DFT results

vdW-DF3-opt1 run on AgCo3Al4 [P4/mmm, No. 123] finished: volume = 12.5 A^3/atom
SevenNet-l3i5 (machine-learned potential) run on C15 TaCo2 [Fd-3m, No. 227] finished: bulk elastic modulus = 261 GPa